Q: What does r2SCAN+rVV10 give for a surface Zn atom (bonded to 4 O, and to O of the adsorbate; 1.2 Å below the adsorbate-free surface's top heavy atom; one of 2 alike) beside intact adsorbed hexafluoroacetylacetone (enol) on hydroxylated (0001) surface of wurtzite ZnO with 5.6 bridging OH groups per nm² (surface coverage 0.92 nm⁻²) (remark: the slab has an unscreened polarization field; a bond of the surface opens)?
A: The d$_{min}$(Zn–O) is 2.02 angstrom, the distance from Zn to its farthest bonded O neighbor is 2.15 angstrom and the length of the Zn-O bond to the adsorbed species is 2.23 angstrom.

Task: estimate the r2SCAN on r2SCAN+rVV10 geometries result for the adsorbed product of the step SiHMe3 → SiMe3* + H* on adsorbate-free Pt (111) facet (surface coverage 0.94 nm⁻²) (remark: the program warned about the relaxation's electronic state; the product may have lower forms).
Answer: post-adsorption work function φ 5.17 eV

Q: What does DFT-HSE06 give for an Al atom (bonded to 4 O at 1.76 to 1.86 Å; 2.1 Å from the defect's centre; 2.2 Å into the amorphous Al2O3 from the interface at the Ga face (0001) of GaN) at an O vacancy with added 2 H (charge +2; 0.9 Å into the amorphous Al2O3 from the interface at the Ga face (0001) of GaN) in a stack of Al$_2$O$_3$-on-GaN heterostructure with (0001) substrate orientation (remark: one small model of the interface; the glass has partly ordered)?
A: The q$_{IAO}$(Al) in the ground state is 1.32 e.

Task: estimate the DFT-r2SCAN result for an As vacancy with added N near the Al$_2$O$_3$/Ga-terminated GaAs(001) interface (GaAs side, 1.7 Å from interface 1, i.e. the upper (001) face of GaAs with cation termination meeting Al$_2$O$_3$) (remark: one site in one model; the defect moves or rebonds away from this site; includes a wider rearrangement of the stack; a lower state of another sort isn't counted; not checked against measurements).
Answer: ΔE(passivation) with N$_2$ molecules as the source or sink of atoms, for ε$_F$ at midgap in GaAs (negative values exothermic) -0.83 eV and passivation energy using NH$_3$, liberating 3/2 H$_2$, negative when exothermic, with E$_F$ at gap centre of GaAs 0.16 eV